## RhCl(CO)2* on Al/Rh-terminated RhAl(110) precovered with 5.9 CH3/nm², 1.01 nm² surface supercell
rev-vdW-DF2 results
remark: it may split as it lands
Rh–Cl bond length in the adsorbate: 2.42 Å